Calculated properties

- Cs4Co3ZnF12 in C2: PBE+U formation enthalpy -2.67 eV atom⁻¹